Simulation summary

tetragonal AuCuAg2 [No. 123]; HISS (remark: doubtful: the cell and its end members may not have kept one structure); excess enthalpy over a mechanical mixture of Pm-3m AuCu3 and Pm-3m AuAg3: 44.91 meV atom⁻¹